BiAlPAs (R3m, #160) | AM05 (remark: doubtful: it includes the strain energy of another functional's geometry) | formation energy: 0.0 eV atom⁻¹
ordered Sr0.5Ca0.5SnTe2 (P2/m, #10) | DFT (PBEsol) | me*: 0.18 m₀